Computed values

Within r²SCAN on r²SCAN+rVV10 geometries, a Cl atom (bonded to Si, and to Ir of the surface) of intact adsorbed SiMe3Cl on bare Ir(111) (coverage 0.98 per nm²) (remark: at best metastable, as a reacted form is lower) is found to have a ground-state Bader charge of Cl of -0.69 e, a q_Bader(Cl) with the core hole (hole charge included) of -0.09 e and a Bader electrons gained by the adsorbate upon core-hole creation (overestimates the charge transfer) of 0.35.
Within RPBE, Si3N4 (space group P6_3/m) (β-Si3N4 type, [2-1-13] tension, other stress components relaxed) is found to have a true stress at 15% elongation of 37.7 GPa, a true stress at 17.5% elongation of 41.7 GPa, a true stress at 18.8% elongation of 42.6 GPa, a true stress at 19.4% elongation of 42.7 GPa, a true stress at 19.7% elongation of 42.3 GPa and a true stress at 20% elongation of 29.6 GPa.
a TiO2/HfO2 superlattice (rutile phase, (101) stacking) (alternating blocks of 2 and 1 cation layers, unstressed cell, P21/c, crystallographic axes of ideal rutile) was studied in PBEsol on r²SCAN+rVV10 geometries (remark: this method missed its lab check; the rutile cell can't hold a distortion that may lower it), where its electronic dielectric constant along a equals 6.22, its ε_∞ along b equals 6.35 and its optical dielectric constant along the c axis equals 7.20.
HfCl4 adsorbed on a full inhibitor layer of diethyl sulfide (bound by Et2S → C2H5S* + C2H5*; 2.5 per nm²), less one molecule per cell, on bare ruthenium(0001) (1.57 nm² supercell) was studied in r²SCAN+rVV10 (remark: not checked against measurements), where its adsorption energy of the intact molecule, negative when bound equals -2.92 eV.